## polar o-HfO<sub>2</sub> (011) (bulk Pmn2_1, free-standing slab, 5 cation layers), indexed using lattice constants 3.4 × 5.1 × 3.8 Å, uncoated, each face named for its polarity prior to relaxation
one-shot HSE06 on r²SCAN+rVV10 orbitals and geometries results
remark: not checked against measurements; the film left that phase as it relaxed, and what it became depends on the search
excess energy per surface area (mean of both faces, relative to the crystal): 0.736 J/m²
energy relative to the bulk monoclinic (P21/c) phase: 335.8 meV per cation

## free-standing (101) slab of polar orthorhombic (Pca21) ZrO<sub>2</sub> with 8 cation layers, polarization along c, H<sub>2</sub>O adsorbed on both sides, 4 per side per 37 Å² surface cell
r²SCAN on r²SCAN+rVV10 geometries results
remark: not checked against measurements; includes the effect of the field from its faces' net charge; it may have no barrier to the lower form; only metastable
excess energy per surface area (mean of both faces, relative to the crystal and free H2O at 0 K): -0.342 J/m²
energy relative to the bulk monoclinic (P21/c) phase and free H2O at 0 K: -49.0 meV per cation